AlIn2N3 (Imm2)
functional: PBEsol
polycrystalline shear wave velocity: 3.404 km s⁻¹
elastic-constant Debye temperature TD: 474.2 K